Calculated properties

When a 2D slab of monoclinic AsS2 (space group C2) (3 layers) is calculated with HISS, the average electron effective mass is 0.71 m_0. We ran DFT-r2SCAN on monoclinic AgCdInS3 (space group Cm) and found that its average electron effective mass is 0.13 m_0. We ran TASK on orthorhombic Al2BiO8Sb (space group Cmmm) and found that its average electron effective mass is 0.29 m_0. We ran r²SCAN+rVV10 on Y2BiSbO8 (space group Cmmm) and found that its average electron effective mass is 0.32 m_0. We ran DFT-PBEsol on tetragonal AgAuCs2F6 (space group I4/mmm) and found that its average electron effective mass is 0.39 m_0. When triclinic CaGa2P4Sr2 (space group P1) is calculated with DFT-r2SCAN, the average electron effective mass is 0.43 m_0. When triclinic GeS4Se4Sn3 (space group P1) is calculated with r²SCAN+D3(BJ), the average electron effective mass is 0.29 m_0. We ran HISS+SOC on monoclinic AsAuO3 (space group C2/m) and found that its average electron effective mass is 0.41 m_0. We ran DFT-r2SCAN on Zr3MoN6 (space group Cmc21) and found that its average electron effective mass is 0.97 m_0. When a 2D slab of monoclinic I3NbTe (space group P2/c) (2 layers) is calculated with rev-vdW-DF2, the average electron effective mass is 0.80 m_0. When triclinic MoOs2Te8W3 (space group P1) is calculated with mBEEF, the average electron effective mass is 0.73 m_0. When orthorhombic AgH4K3 (space group Imm2) is calculated with EV93, the average electron effective mass is 0.79 m_0. We ran DFT-PBEsol on tetragonal Cl2FK (space group P4/mmm) and found that its average electron effective mass is 0.48 m_0. When rhombohedral AsLaSSr (space group R3m) is calculated with DFT-r2SCAN, the average electron effective mass is 0.36 m_0. We ran HISS on rhombohedral CrS2 (space group R3m) and found that its average electron effective mass is 0.74 m_0. We ran r²SCAN+rVV10 on cubic O8PbSr7 (space group Fm-3m) and found that its average electron effective mass is 0.60 m_0. When tetragonal K2NaNbO4 (space group I-4) is calculated with DFT-HSE06, the average electron effective mass is 0.63 m_0. We ran DFT-r2SCAN on monoclinic AgAs2Cs4Cu (space group C2/m) and found that its average electron effective mass is 0.42 m_0. We ran TASK on orthorhombic Ba2SiTe4 (space group Ama2) and found that its average electron effective mass is 0.44 m_0. When orthorhombic Al6As4GaInP4 (space group Imm2) is calculated with DFT-PBEsol, the average electron effective mass is 0.31 m_0. We ran GAM on orthorhombic CaCdCu4Si2Te8 (space group Amm2) and found that its average electron effective mass is 0.10 m_0. When monoclinic I2NbSeTe (space group C2/m) is calculated with r²SCAN+D3(BJ), the average electron effective mass is 0.68 m_0. We ran EV93 on Mg2PbSe2Te (space group Cmc21) (remark: doubtful) and found that its average electron effective mass is 0.39 m_0. When monoclinic S4SnZr (space group C2/m) is calculated with r²SCAN+rVV10 (remark: doubtful: differences from other cells or methods may come from unequal k-meshes, smearings or other settings), the average electron effective mass is 0.87 m_0. We ran DFT-PBEsol on MgBeSe2 (space group I-42d) and found that its average electron effective mass is 0.38 m_0. We ran SCAN+rVV10 on CsRbH2Br3Cl (space group C2) and found that its average electron effective mass is 0.38 m_0. When monoclinic BiGe2Sb3Te8 (space group Cm) is calculated with DFT (LDA) (remark: doubtful: the gap is so narrow that the bands may be inverted), the average electron effective mass is 0.16 m_0. When a 2D slab of monoclinic Br6CaSn2 (space group C2/m) (2 layers) is calculated with DFT (LDA), the average electron effective mass is 0.44 m_0. When monoclinic Pt2S3Se (space group C2/m) is calculated with OFR2 (remark: doubtful), the average electron effective mass is 0.68 m_0. We ran DFT (LDA) on Sc2BiSbTe6 (space group Cm) and found that its average electron effective mass is 0.49 m_0. We ran OFR2 on trigonal F7In3Se (space group P3m1) and found that its average electron effective mass is 0.56 m_0. When SnSi5N8 (space group F-43m) is calculated with GLLB-SC, the average electron effective mass is 0.49 m_0.